{"compound": "m-HfO₂", "system": "pair made of Ba incorporated on the Hf sublattice and Ba incorporated on the Hf sublattice, O site (3 × Hf, 2.04–2.14 Å), q = 0", "method": "DFT (r2SCAN)", "remark": "such values missed their lab check", "O 1s ΔBE (initial state, defective minus perfect crystal, 2-atom average at 2.1 Å from the defect center) [eV]": 2.29, "O 1s ΔBE (initial state, defective minus perfect crystal, 2-atom average at 2.7 Å from the defect center) [eV]": -0.75, "O 1s ΔBE (initial state, defective minus perfect crystal, 2-atom average at 3.3 Å from the defect center) [eV]": 2.15, "O 1s ΔBE (initial state, defective minus perfect crystal, 2-atom average at 3.7 Å from the defect center) [eV]": -0.37, "O 1s ΔBE (initial state, defective minus perfect crystal, 2-atom average at 4.4 Å from the defect center) [eV]": -0.08, "O 1s ΔBE (initial state, defective minus perfect crystal, 2-atom average at 5.7 Å from the defect center) [eV]": 0.63}